Computed values

WC gives a (11-20) film of ZrB2 (about 8 Å thick, with Hf for the outermost Zr) a density of electronic states g(E) within roughly 0.2 eV on either side of the Fermi level of 0.441 states/eV per atom. RPBE predicts that TaSi2 (001) in I4/mmm, No. 139 (film thickness 16.3 Å) has a density of electronic states g(E) within roughly 0.2 eV on either side of the Fermi level of 0.300 states/eV per atom.